Simulation summary

1. Mg$_{17}$HgSi$_9$ [R3, #146]: r²SCAN mass per unit volume 2.51 g/cm^3, crystal binding energy relative to isolated atoms 2.82 eV atom⁻¹
2. Pd$_6$BH$_2$ [C2/m, #12]: r²SCAN mass per unit volume 10.56 g/cm^3, formation energy with respect to competing phases 29 meV per atom, crystal binding energy relative to isolated atoms 4.10 eV atom⁻¹, density of states at the Fermi level 0.27 per eV per atom
3. Na$_8$(NO$_3$)$_6$(O$_2$) [R-3, #148]: r²SCAN+rVV10 mass per unit volume 2.13 g/cm^3, formation energy with respect to competing phases 147 meV per atom, crystal binding energy relative to isolated atoms 3.70 eV atom⁻¹
4. Nb$_6$InGa [Pm-3, #200]: r²SCAN mass per unit volume 8.58 g/cm^3, formation energy with respect to competing phases 50 meV per atom, crystal binding energy relative to isolated atoms 5.61 eV atom⁻¹, density of states at the Fermi level 1.57 per eV per atom
5. NaGe$_3$P$_3$ [Pmc2$_1$, #26]: r²SCAN+rVV10 mass per unit volume 3.50 g/cm^3, formation energy with respect to competing phases 27 meV per atom, crystal binding energy relative to isolated atoms 3.61 eV atom⁻¹
6. AcSbO$_3$ [R3c, #161]: r²SCAN mass per unit volume 7.34 g/cm^3, formation energy with respect to competing phases 97 meV per atom, crystal binding energy relative to isolated atoms 5.44 eV atom⁻¹
7. KVCl$_6$ [I-4, #82]: r²SCAN+rVV10 mass per unit volume 2.37 g/cm^3, formation energy with respect to competing phases 38 meV per atom, crystal binding energy relative to isolated atoms 3.24 eV atom⁻¹
8. Y$_2$Rh$_3$Cu [R-3m, #166]: GGA-PBEsol mass per unit volume 9.05 g/cm^3, formation energy with respect to competing phases 11 meV per atom, density of states at the Fermi level 0.78 per eV per atom
9. CeV$_4$O$_{12}$ [Pbcn, #60]: r²SCAN mass per unit volume 3.07 g/cm^3, formation energy with respect to competing phases 32 meV per atom, crystal binding energy relative to isolated atoms 6.02 eV atom⁻¹
10. Cs$_2$Hg$_3$NiO$_6$ [R-3, #148]: r²SCAN+U mass per unit volume 7.28 g/cm^3, formation energy with respect to competing phases 66 meV per atom
11. Cs$_4$Si$_4$Te$_3$Se$_7$ [P2$_1$3, #198]: r²SCAN+rVV10 mass per unit volume 3.85 g/cm^3, formation energy with respect to competing phases 37 meV per atom, crystal binding energy relative to isolated atoms 3.56 eV atom⁻¹
12. NaCu$_7$Ti$_2$Se$_8$ [F-43m, #216]: HSE mass per unit volume 5.12 g/cm^3, formation energy with respect to competing phases 16 meV per atom
13. BiGeSbO$_6$ [P312, #149]: vdW-DF-cx mass per unit volume 7.18 g/cm^3, formation energy with respect to competing phases -4 meV per atom
14. Lu$_2$BiGa$_3$Mo$_2$O$_{12}$ [I4$_1$/acd, #142]: r²SCAN+U mass per unit volume 7.77 g/cm^3, formation energy with respect to competing phases 24 meV per atom
15. Sc3Zr4Tc16Zn [P3m1]: r²SCAN mass per unit volume 8.84 g/cm^3, crystal binding energy relative to isolated atoms 5.97 eV atom⁻¹, density of states at the Fermi level 1.017 per eV per atom
16. K$_5$Li$_2$Sr$_2$Te$_3$ [P-3m1, #164]: r²SCAN+rVV10 mass per unit volume 2.20 g/cm^3, formation energy with respect to competing phases 70 meV per atom, crystal binding energy relative to isolated atoms 2.53 eV atom⁻¹, density of states at the Fermi level 0.37 per eV per atom